{"formula": "a-InGaZnO4 (6.9 OH/nm²)", "case": "surface In atom (bonded to 4 O, and to Cl of the adsorbate; 1.3 Å below the adsorbate-free surface's top heavy atom) beside intact adsorbed TiCl4, adsorbed at a surface density of 0.86 × 10¹⁴ per cm²", "xc": "PBEsol ΔSCF on r²SCAN+rVV10 geometries", "remark": "its lab check passed, but had no case like this; one small patch, and a learned potential made the glass; the surface is metastable, as it has a lower form; its calibration, in a metal, may not carry over; a bond of the surface opens", "indium 3d5/2 ionisation energy referred to the adsorbate-free surface's vacuum level after calibration against a single measured line [eV]": 449.51}
{"formula": "clean In2O3(111) (bixbyite, space group Ia-3)", "case": "surface In atom (bonded to 5 O, and to O of the adsorbate; 0.9 Å below the adsorbate-free surface's top heavy atom; one of 2 alike) beside reacted acetylacetone (enol) (split into C5H7O2 (on In) and H (on O)), adsorbed at a surface density of 0.56 × 10¹⁴ per cm²", "xc": "PBEsol ΔSCF on r²SCAN+rVV10 geometries", "remark": "its calibration, in a metal, may not carry over; other products may be lower", "indium 3d5/2 ionisation energy referred to the adsorbate-free surface's vacuum level after calibration against a single measured line [eV]": 449.44}
{"formula": "InP(100)-(2×2), ending in P dimers with one H each", "case": "surface In atom (bonded to 4 P; 1.6 Å below the surface's top heavy atom; one of 8 alike)", "xc": "r²SCAN ΔSCF on r²SCAN+rVV10 geometries", "remark": "its lab check passed, but had no case like this; its calibration, in a metal, may not carry over", "E_B(In 3d5/2) (E_vac = 0, calibrated to one experimental line) [eV]": 449.04}